According to DFT-PBEsol, NiAl5 [C2/m] has a v_L (polycrystal) of 6.759 km s⁻¹, a shear sound speed (polycrystalline) of 3.511 km s⁻¹ and an elastic Debye temperature θ_D of 478.8 K.

According to DFT-PBEsol, TaMoSi [Ima2] has a v_L (polycrystal) of 5.961 km s⁻¹, a shear sound speed (polycrystalline) of 3.259 km s⁻¹ and an elastic Debye temperature θ_D of 438.3 K.